Task: estimate the DD-PBE0 on HSE06 geometries result for H_i–Va_Zn in indium gallium zinc oxide in #10 (Ga/Zn row ordering, 0 charge state, spin-1/2, near-C1 symmetry) (remark: this charge is never the stable one).
Answer: total spin population on the Ga atoms -0.01 electrons, total spin population on the H atoms 0.00 electrons, total spin population on the In atoms 0.00 electrons, total spin population on the O atoms 1.02 electrons and total spin population on the Zn atoms 0.00 electrons